Calculated properties

With r²SCAN, we obtain for HfMoGa6 (P4/mmm) a dNN(Ga–Ga) of 2.69 Å, a Hf–Ga nearest-neighbor distance of 2.69 Å and a Mo–Ga nearest-neighbor distance of 2.69 Å. With r²SCAN, we obtain for NbNi7Pt4 (P-1) a Ni–Pt nearest-neighbor distance of 2.51 Å, a dNN(Ni–Ni) of 2.54 Å and a Nb–Ni nearest-neighbor distance of 2.56 Å.